Computed values

1. CrFe₂Ni (I4̄m2): r²SCAN (remark: metallic, and in good metals electrons carry most of the heat) bulk/shear modulus ratio 2.05, longitudinal acoustic velocity 5.70 km s⁻¹, shear-wave speed cs 3.10 km s⁻¹, vm 3.45 km s⁻¹, θ_Debye 453 K, minimum lattice thermal conductivity 1.3 W/(m·K)
2. C₁₂H₂₄MnN₁₀O₁₀ (P1̄): r²SCAN+rVV10 mean Mn Bader volume 10.2 Å3, mean C Bader volume 6.9 Å3, mean O Bader volume 17.6 Å3, mean N Bader volume 12.4 Å3, mean H Bader volume 3.8 Å3